MnNa₂SiSe₄ (space group P4̄); r2SCAN; mean atomic volume 26.5 A^3/atom
In2Ga4SeS5 (space group Cm); rev-vdW-DF2; calculated minimum direct energy gap 0.847 eV
L12 Ni₃Ge; r2SCAN; enthalpy of formation -0.24 eV atom⁻¹; vs lab value: formation enthalpy -117 kJ/mol
Cs2InCl5 (space group P4/mmm), +0.5% uniaxial strain along [100]; HSE06; calculated electronic band gap 4.39 eV